DFT results

Within r2SCAN meta-GGA, gallium selenide (GaSe) (space group Pnnm) is found to have a theoretical Kane energy of the transition across the least direct gap of 1.64 eV.

a (0001)-oriented Be1 Li1 Sb1 surface (space group R3m) was studied in r²SCAN+rVV10, where its surface energy equals 0.67 J/m².